Computed values

Q: What does DFT (LDA) give for a bilayer of WSiGeN4 (N-Ge-N-W-N-Si-N from the bottom) on WSiGeN4 (N-Si-N-W-N-Ge-N from the bottom) in AbBcBbA BcCaCcB stacking (site order: bottom to top, uppercase = anion) (remark: not checked against measurements)?
A: The interlayer distance between facing atomic planes is 2.861 Å, the electrostatic potential of the top vacuum region relative to the bottom one is 92.6 mV, the interlayer shear phonon frequency with the layers treated as rigid is 14.3 cm-1, the interlayer breathing mode of rigid layers is 22.9 cm-1 and the average electrostatic potential at the top-layer atoms relative to the bottom-layer atoms is 91.1 mV.